Formula & Case & Functional & Remark & Result \\
\hline
Sn at the Σ11 (113)[1-10] symmetric tilt grain boundary in fcc Rh & one solute atom per 0.84 nm² & r2SCAN & only its sign was checked against measurements & Rice-Wang change in the work of separation per solute atom (negative if embrittling) (solute left where the cleavage finds it) -1.33 eV; change in the work of separation per area (solute left where the cleavage finds it) -0.25 J/m² \\
S_Si substitutional defect at the Σ11 (113) symmetric [1-10]-tilt grain boundary in fluorite NiSi2 & 0.72 nm² per solute atom & r2SCAN & not checked against measurements & Rice-Wang change in the work of separation per solute atom (negative if embrittling) (solute left where the cleavage finds it) -0.30 eV; change in the work of separation per area (solute left where the cleavage finds it) -0.07 J/m²; free-surface segregation energy from a substitutional site in bulk NiSi2 (negative if bound) (solute left where the cleavage finds it) -1.97 eV \\
Cu at the coincidence interface of Ru(0001) with Ta-terminated WC-type TaN(0001) & one solute atom per 1.01 nm², matched at 16:13 surface cells, rotated by 13.9°, TaN strained by 2.2% and 2.2% & PBEsol & the same calculation in r2SCAN missed its lab check; an idealized interface, with no sites tried inside the TaN; the conductor would break within itself first & Rice-Wang change in the work of separation per solute atom (negative if embrittling) (solute on the Ru fracture surface) -0.12 eV \\
S solute atom at the [001] symmetric tilt Σ5 (210) grain boundary in face-centred cubic Cu & 0.86 nm² per solute atom & r2SCAN & only its sign was checked against measurements & Rice-Wang change in the work of separation per solute atom (negative if embrittling) (solute at its most stable site on either fracture surface) -1.48 eV; change in the work of separation per area (solute at its most stable site on either fracture surface) -0.28 J/m² \\
Cu at a Σ = 19 (116)[1-10] symmetric tilt GB in body-centred cubic Mo & 0.61 nm² per solute atom & r2SCAN & only its sign was checked against measurements & Rice-Wang change in the work of separation per solute atom (negative if embrittling) (solute at its most stable site on either fracture surface) -0.43 eV; change in the work of separation per area (solute at its most stable site on either fracture surface) -0.11 J/m² \\
(111) twin boundary of MnP-structure NiSi doped with B on an interstitial site & 1.14 nm² per solute atom & RPBE & not checked against measurements; the cut leaves faces that lie above the crystal's plain ones & Rice-Wang change in the work of separation per solute atom (negative if embrittling) (solute at its most stable site on either fracture surface) -0.39 eV \\
Sb substituting for Si at the coherent interface of C54 TiSi2(001) with O-terminated α-quartz SiO2(0001) & one solute atom per 0.59 nm², matched at 1:1 surface cells, rotated by 0.1°, SiO2 strained by -2.9% and -3.4%, with a the shortest axis and c the longest & r2SCAN & this method missed its lab check; an idealized interface, with no sites tried inside the SiO2; the host has moments that may be an artifact; the conductor would break within itself first; the fracture surfaces are metastable; the bare oxygen-rich face may have a lower form & Rice-Wang change in the work of separation per solute atom (negative if embrittling) (solute on the TiSi2 fracture surface) -0.91 eV; change in the work of separation per area (solute on the TiSi2 fracture surface) -0.25 J/m² \\
cobalt at the coincidence-lattice interface of ruthenium (0001) with the titanium-terminated (111) face of TiN & 1 solute per 1.01 nm², 16:13 surface unit cell match, twist angle 13.9°, TiN strain 0.3% and 0.3% & r2SCAN & this method missed its lab check; an idealized interface, with no sites tried inside the TiN; the conductor would break within itself first & Rice-Wang change in the work of separation per solute atom (negative if embrittling) (solute on the TiN fracture surface) 0.53 eV; change in the work of separation per area (solute on the TiN fracture surface) 0.08 J/m² \\
H at the coincidence interface of Rh(111) with bcc Ta(110) & one solute atom per 0.75 nm², matched at 6:5 surface cells, rotated by 19.5°, Ta strained by -0.4% and -2.4% & r2SCAN & this method missed its lab check; an idealized interface, with no sites tried inside the Ta; the host has moments that may be an artifact; the conductor would break within itself first & Rice-Wang change in the work of separation per solute atom (negative if embrittling) (solute on the Ta fracture surface) -1.20 eV; change in the work of separation per area (solute on the Ta fracture surface) -0.26 J/m² \\
Si at the Σ11 (113)[1-10] symmetric tilt grain boundary in fcc Ir & one solute atom per 0.86 nm² & RPBE & only its sign in r2SCAN was checked against measurements & Rice-Wang change in the work of separation per solute atom (negative if embrittling) (solute at its most stable site on either fracture surface) -1.19 eV \\
B at the Σ9 symmetric tilt boundary with GB plane (114) and tilt axis [1-10] in bcc W & 0.85 nm² per solute atom & RPBE & only its sign in r2SCAN was checked against measurements & Rice-Wang change in the work of separation per solute atom (negative if embrittling) (solute at its most stable site on either fracture surface) 0.41 eV \\
S substituting for Si at the coincidence interface of tetragonal MoSi2(110) with Ru(0001) & 1 solute per 1.24 nm², 7:19 surface unit cell match, twist angle 4.2°, Ru strain 1.6% and 1.3% & PBEsol & the same calculation in r2SCAN missed its lab check; an idealized interface, with no sites tried inside the Ru; the conductor would break within itself first & Rice-Wang change in the work of separation per solute atom (negative if embrittling) (solute on the Ru fracture surface) -1.47 eV \\